Computed values

Formula & Space group & Case & Method & Result \\
\hline
purple plague (gold dialuminide) & - & - & r2SCAN+D3(BJ) & density of states within about 0.2 eV of the Fermi level 0.291 states/eV per atom; mean Fermi velocity 11.25 10⁵ m/s \\
MnMoGa2 & P21/m & - & WC & density of states within about 0.2 eV of the Fermi level 0.596 states/eV per atom; spin polarisation near the Fermi level -8.01 %; largest spin moment on one atom 2.535 μB \\
Sr2TiRuO6 & P4/mmm & -1.5% uniaxial strain along [100] & PBEsol & density of states within about 0.2 eV of the Fermi level 0.382 states/eV per atom \\
Cr3Si & Pm-3n & -1% biaxial strain in the (110) plane & PBEsol & density of states within about 0.2 eV of the Fermi level 0.673 states/eV per atom; energy relative to the unstrained cell 3.959 meV/atom; mean in-plane stress, positive in tension -5.614 GPa \\